Simulation summary

Formula, Symmetry, Case, Method, Result
Mn2SSe2, -, "two-dimensional (2D) nanosheet, bilayer, parallel stacking, Se over Se", PBEsol+DMFT, largest screened d-shell local moment in the paramagnetic phase 3.811 Bohr magnetons; largest unscreened (instantaneous) d-shell local moment 3.952 Bohr magnetons
TaTiSi2, Pmc21, 2 + 2 superlattice, PBEsol+DMFT, largest screened d-shell local moment in the paramagnetic phase 0.097 Bohr magnetons; largest unscreened (instantaneous) d-shell local moment 1.629 Bohr magnetons; quasiparticle mass enhancement 1.079
NiPdGe, "P4/nmm, no. 129", -, PBEsol+DMFT, largest screened d-shell local moment in the paramagnetic phase 0.025 Bohr magnetons; largest unscreened (instantaneous) d-shell local moment 0.970 Bohr magnetons; quasiparticle mass enhancement 1.135
NiCoMn6, "P-6m2, no. 187", superlattice with 1/1 periodicity, PBEsol+DMFT, largest screened d-shell local moment in the paramagnetic phase 0.611 Bohr magnetons; largest unscreened (instantaneous) d-shell local moment 2.137 Bohr magnetons; quasiparticle mass enhancement 1.609